a Ge dangling bond (backed by two Ge and one O) near the interface of HfO2 on Ge(001), 0.4 Å into the Ge from interface 2, the lower (001) face of Ge against HfO2, total charge 0, reaction: Ge-H + H′2 → Ge-H′ + HH′; HISS (remark: one path at one site in one model; an end point may not be fully relaxed; more than one step, with one saddle converged; not checked against measurements); energy of the transition state relative to the neutral passivated site alone and H2 in the gas 1.25 eV